Calculated properties

We ran r²SCAN on the niobium cobalt phosphide Nb₄CoP in P4/mcc, no. 124 and found that its λep is 0.56, its relative contribution of the three lowest phonon branches to λ is 10 %, its superconducting transition temperature is 2.6 K, its Tc^aniso is 2.6 K, its Tc (McMillan) is 2.9 K and its Allen-Dynes superconducting critical temperature is 3.0 K. We ran PBEsol on intermetallic TaFeRu₂ in Fm3̄m, no. 225 and found that its electron-phonon coupling strength in the minority spin channel is 0.40 and its electron–phonon transport coupling constant λtr for minority-spin carriers is 0.42. When the niobium nitride Nb₃N₂ in R3̄c, no. 167 is calculated with r²SCAN, the λep is 0.71, the relative contribution of the three lowest phonon branches to λ is 19 %, the superconducting transition temperature is 7.9 K, the Tc^aniso is 8.5 K, the Tc (McMillan) is 8.8 K and the Allen-Dynes superconducting critical temperature is 9.1 K. When intermetallic MnNi₅ in Cmmm, no. 65 is calculated with PBEsol, the electron-phonon coupling strength in the minority spin channel is 0.21 and the electron–phonon transport coupling constant λtr for minority-spin carriers is 0.22. We ran r²SCAN on the tantalum arsenide Ta₅As₄ in I4/m, no. 87 and found that its λep is 0.31, its relative contribution of the three lowest phonon branches to λ is 18 %, its superconducting transition temperature is 0.00 K, its Tc^aniso is 0.00 K, its electronic specific heat coefficient γ including electron-phonon enhancement is 8.2 mJ/(K² mol of formula units) and its N_↑(EF) + N_↓(EF) is 0.30 per eV per atom. We ran PBEsol on intermetallic MnCo₄Ga₃ in Pmmm, no. 47 and found that its electron-phonon coupling strength in the minority spin channel is 0.075 and its electron–phonon transport coupling constant λtr for minority-spin carriers is 0.08. When the sodium platinum boride NaPt₃B in P6/mmm, no. 191 is calculated with PBEsol + spin-orbit coupling, the λep is 0.22, the relative contribution of the three lowest phonon branches to λ is 30 %, the superconducting transition temperature is 0.00 K, the Tc^aniso is 0.00 K, the electronic specific heat coefficient γ including electron-phonon enhancement is 4.3 mJ/(K² mol of formula units) and the N_↑(EF) + N_↓(EF) is 0.30 per eV per atom. When thiospinel nickel cobalt sulphide is calculated with r²SCAN, the λep is 0.34, the relative contribution of the three lowest phonon branches to λ is 19 %, the superconducting transition temperature is 0.00 K, the Tc^aniso is 0.11 K, the electronic specific heat coefficient γ including electron-phonon enhancement is 10 mJ/(K² mol of formula units) and the N_↑(EF) + N_↓(EF) is 0.47 per eV per atom. We ran r²SCAN on Ti₈ON₇ in Fm3̄m, no. 225 and found that its λep is 0.66, its relative contribution of the three lowest phonon branches to λ is 13 %, its superconducting transition temperature is 8.3 K, its Tc^aniso is 8.8 K, its Tc (McMillan) is 9.0 K and its Allen-Dynes superconducting critical temperature is 9.3 K. When CoPtO2 in R-3m is calculated with PBEsol + spin-orbit coupling, the λep is 0.06, the relative contribution of the three lowest phonon branches to λ is 95 %, the superconducting transition temperature is 0.00 K, the Tc^aniso is 0.00 K, the electronic specific heat coefficient γ including electron-phonon enhancement is 0.96 mJ/(K² mol of formula units) and the N_↑(EF) + N_↓(EF) is 0.10 per eV per atom. When La₃As₂Te in P3̄m1, no. 164 is calculated with PBEsol + spin-orbit coupling, the λep is 0.16, the relative contribution of the three lowest phonon branches to λ is 11 %, the superconducting transition temperature is 0.00 K, the Tc^aniso is 0.00 K, the electronic specific heat coefficient γ including electron-phonon enhancement is 4.6 mJ/(K² mol of formula units) and the N_↑(EF) + N_↓(EF) is 0.28 per eV per atom. When YPtP in P-6m2 is calculated with PBEsol + spin-orbit coupling, the λep is 0.47, the relative contribution of the three lowest phonon branches to λ is 46 %, the superconducting transition temperature is 0.67 K, the Tc^aniso is 0.83 K, the Tc (McMillan) is 0.80 K and the Allen-Dynes superconducting critical temperature is 0.81 K. We ran r²SCAN on intermetallic NbPd₈ in I4/mmm, no. 139 and found that its λep is 0.17, its relative contribution of the three lowest phonon branches to λ is 26 %, its superconducting transition temperature is 0.00 K, its Tc^aniso is 0.00 K, its electronic specific heat coefficient γ including electron-phonon enhancement is 15 mJ/(K² mol of formula units) and its N_↑(EF) + N_↓(EF) is 0.62 per eV per atom. We ran r²SCAN on intermetallic SrIr₂In₂ in I4/mmm, no. 139 and found that its λep is 0.30, its relative contribution of the three lowest phonon branches to λ is 53 %, its superconducting transition temperature is 0.00 K, its Tc^aniso is 0.00 K, its electronic specific heat coefficient γ including electron-phonon enhancement is 5.8 mJ/(K² mol of formula units) and its N_↑(EF) + N_↓(EF) is 0.38 per eV per atom. When Zr₃CN₂ in P3̄m1, no. 164 is calculated with r²SCAN, the λep is 0.66, the relative contribution of the three lowest phonon branches to λ is 22 %, the superconducting transition temperature is 7.9 K, the Tc^aniso is 8.6 K, the Tc (McMillan) is 8.8 K and the Allen-Dynes superconducting critical temperature is 9.1 K. When intermetallic ScNi₃Ga₂ in P6₃/mmc, no. 194 is calculated with r²SCAN, the λep is 0.22, the relative contribution of the three lowest phonon branches to λ is 19 %, the superconducting transition temperature is 0.00 K, the Tc^aniso is 0.00 K, the electronic specific heat coefficient γ including electron-phonon enhancement is 8.3 mJ/(K² mol of formula units) and the N_↑(EF) + N_↓(EF) is 0.48 per eV per atom.